Mg2Co (Fddd) by r2SCAN -> bulk modulus 68 GPa